Calculated properties

Within DFT-r2SCAN, Zr6SnSi [Pm-3] is found to have a maximum atomic magnetic moment μ$_{max}$ of 0.13 μB, a J$_{s}$ of 0.11 T, a magnitude of the spin polarisation P at the Fermi energy of 2 % and a ferromagnetic stabilization energy relative to the lowest competing magnetic order of 4 meV per magnetic atom.
Within r²SCAN+rVV10, MoO(PO$_{4}$) [P4/n] is found to have a maximum atomic magnetic moment μ$_{max}$ of 0.40 μB, a J$_{s}$ of 0.00 T and a ferromagnetic stabilization energy relative to the lowest competing magnetic order of -1 meV per magnetic atom.
EuGaSn [P63/mmc] was studied in DFT-r2SCAN, where its maximum atomic magnetic moment μ$_{max}$ equals 6.91 μB, its J$_{s}$ equals 1.02 T, its magnitude of the spin polarisation P at the Fermi energy equals 72 % and its ferromagnetic stabilization energy relative to the lowest competing magnetic order equals 0.0 meV per magnetic atom.
Cr$_{2}$OS$_{2}$ [P4/mmm] was studied in DFT-PBE, where its maximum atomic magnetic moment μ$_{max}$ equals 2.08 μB, its J$_{s}$ equals 0.00 T and its ferromagnetic stabilization energy relative to the lowest competing magnetic order equals -304.4 meV per magnetic atom.
barium vanadium sulfide (BaVS$_{3}$) [C2/c] was studied in DFT-r2SCAN, where its maximum atomic magnetic moment μ$_{max}$ equals 1.68 μB, its J$_{s}$ equals 0.00 T and its ferromagnetic stabilization energy relative to the lowest competing magnetic order equals -3 meV per magnetic atom.
Within r²SCAN+U, manganese oxide (MnO) [P6$_{3}$mc] is found to have a maximum atomic magnetic moment μ$_{max}$ of 4.00 μB and a J$_{s}$ of 0.00 T. When MnO (phase not stated) is measured, the ordered moment is 4.58 μB (for Mn, type-II antiferromagnetic phase).
Within DFT-r2SCAN, cesium cobalt iron oxide (CsCoFeO$_{4}$) [I$\bar{4}$] is found to have a maximum atomic magnetic moment μ$_{max}$ of 3.20 μB, a J$_{s}$ of 0.00 T and a ferromagnetic stabilization energy relative to the lowest competing magnetic order of -691 meV per magnetic atom.
intermetallic MnZn$_{2}$ [Fd$\bar{3}$m] was studied in DFT-r2SCAN, where its maximum atomic magnetic moment μ$_{max}$ equals 4.08 μB, its J$_{s}$ equals 0.00 T, its magnitude of the spin polarisation P at the Fermi energy equals 0.0 % and its ferromagnetic stabilization energy relative to the lowest competing magnetic order equals -71 meV per magnetic atom.
Within DFT-r2SCAN, ZrCr4As2 [P42/mnm] is found to have a maximum atomic magnetic moment μ$_{max}$ of 2.86 μB, a J$_{s}$ of 0.00 T, a magnitude of the spin polarisation P at the Fermi energy of 0.0 % and a ferromagnetic stabilization energy relative to the lowest competing magnetic order of -303 meV per magnetic atom.
Within r²SCAN+U+rVV10, Cs3FeCl4F2 [P4/mmm] is found to have a maximum atomic magnetic moment μ$_{max}$ of 4.04 μB and a J$_{s}$ of 0.00 T.
barium manganese oxide (BaMn$_{3}$O$_{4}$) [I$\bar{4}$2m] was studied in DFT-r2SCAN, where its maximum atomic magnetic moment μ$_{max}$ equals 3.84 μB, its J$_{s}$ equals 0.00 T and its ferromagnetic stabilization energy relative to the lowest competing magnetic order equals -166 meV per magnetic atom.
Within r²SCAN+rVV10, Gd$_{3}$NCl$_{6}$ [P$\bar{1}$] (remark: the magnetic order is undecided) is found to have a maximum atomic magnetic moment μ$_{max}$ of 6.86 μB, a J$_{s}$ of 0.00 T and a ferromagnetic stabilization energy relative to the lowest competing magnetic order of -3 meV per magnetic atom.
barium titanium niobium oxide (Ba$_{2}$TiNbO$_{6}$) [Fm$\bar{3}$m] was studied in DFT-r2SCAN (remark: the magnetic order is undecided), where its maximum atomic magnetic moment μ$_{max}$ equals 0.10 μB, its J$_{s}$ equals 0.02 T, its magnitude of the spin polarisation P at the Fermi energy equals 5 % and its ferromagnetic stabilization energy relative to the lowest competing magnetic order equals 1 meV per magnetic atom.
lithium cobalt oxide (Li$_{7}$Co$_{2}$O$_{7}$) [P$\bar{3}$1m] was studied in DFT-r2SCAN (remark: the magnetic order is undecided), where its maximum atomic magnetic moment μ$_{max}$ equals 0.35 μB, its J$_{s}$ equals 0.08 T, its magnitude of the spin polarisation P at the Fermi energy equals 100 % and its ferromagnetic stabilization energy relative to the lowest competing magnetic order equals 0.0 meV per magnetic atom.
Within r²SCAN+rVV10, cesium thallium iron selenide (CsTlFe$_{2}$Se$_{4}$) [Cm] is found to have a maximum atomic magnetic moment μ$_{max}$ of 3.28 μB and a J$_{s}$ of 0.00 T.
Within PBE+U, nickel manganese oxide (NiMn$_{2}$O$_{4}$) [Imma] is found to have a maximum atomic magnetic moment μ$_{max}$ of 3.94 μB, a J$_{s}$ of 0.90 T and a ferromagnetic stabilization energy relative to the lowest competing magnetic order of -38 meV per magnetic atom. When NiMn2O4 (spinel, Fd-3m) is measured, the saturation moment per atom is 0.25 μB.